1. B2 YTl: r2SCAN colour CIELAB (L*) 84, colour CIELAB (a*) -2, colour CIELAB (b*) 2, colour CIELAB (C*) 3
2. Cu3AlSe4 (I-42m): r2SCAN colour CIELAB (L*) 30, colour CIELAB (a*) 7, colour CIELAB (b*) -9, colour CIELAB (C*) 12
3. RhZn15 (P-6m2): r2SCAN colour CIELAB (L*) 85, colour CIELAB (a*) 0.00, colour CIELAB (b*) -3, colour CIELAB (C*) 3
4. Cu2AuSiSe4 (No. 121): r2SCAN colour CIELAB (L*) 57, colour CIELAB (a*) -9, colour CIELAB (b*) -1, colour CIELAB (C*) 9